First-principles data

[r²SCAN] palladium iridium oxide (PdIrO4) (space group P2/m): max. atomic moment = 0.42 Bohr magnetons, μ_0M_s = 0.00 T, modulus of the electron spin polarization P(E_F) = 0.00 %, energy gain of the FM state over the most stable alternative spin configuration = -14 meV per magnetic atom
[r²SCAN] Fe3Co5NiGaSi2 (space group Pmn21): max. atomic moment = 3.11 Bohr magnetons, μ_0M_s = 1.50 T, modulus of the electron spin polarization P(E_F) = 25 %, energy gain of the FM state over the most stable alternative spin configuration = 9 meV per magnetic atom
[r²SCAN] thallium tin sulfide (Tl4SnS3) (space group P4/ncc): magnetic moment per atom = 0.0 μB/atom
[r2SCAN+rVV10] yttrium nickel phosphide (Y2Ni12P7) (space group P-6), (11-20) face, treated as non-magnetic: specific surface energy = 1.9 J/m^2
[r2SCAN+rVV10] potassium barium copper phosphide (KBa8Cu8P8) (space group R3m): exfoliation energy = 32.6 meV Å⁻², exfoliation energy without dispersion correction = 25.6 meV Å⁻²
[r²SCAN] Hf8N (space group P-3m1), (10-10) surface: work function = 3.6 eV
[HSEsol] Ag31CuS16 (space group Amm2): E_f = -0.1 eV/atom
[HSE06] Li2CaO2 (space group P-3m1): computed bandgap energy = 6.4 eV
[r²SCAN] magnesium zinc telluride (MgZn3Te4) (space group I-42m): E_f = -0.7 eV/atom
[r²SCAN] intermetallic TaW2Pt2 (space group P4/mmm), (111) face: specific surface energy = 2.4 J/m^2
[r2SCAN+U] brannerite-type MgV2O6: weighted surface energy of the Wulff shape = 0.70 J/m^2, Wulff area fraction of the main facet family = 24 %, flatness of the equilibrium crystal habit = 1.37, particle elongation (Gibbs–Wulff construction) = 1.02, equilibrium morphology sphericity = 0.90, E_f of a 5 nm nanoparticle = -2.471 eV/atom
[r²SCAN] lanthanum aluminum nitride (La4AlN3) (space group P63/mmc): atomic volume = 22 Å³/atom